We ran HSE06 on LaInSc2O6 (space group R3, rhombohedral) and found that its calculated band gap is 4.8 eV.

We ran PBE on Sc5InN6 (space group Cmmm, orthorhombic) (-0.75% biaxial strain parallel to (100)) and found that its calculated band gap is 0.4 eV.

When Ga2AsBi (space group P-4m2, tetragonal) (under 1 GPa) is calculated with PBEsol, the calculated band gap is 0.0 eV.

We ran GW (G₀W₀@PBE) on ordered Ge0.375Si0.625 (space group P3m1, trigonal) (biaxially strained by -3% in the (0001) plane, cell otherwise fixed) and found that its calculated band gap is 0.6 eV.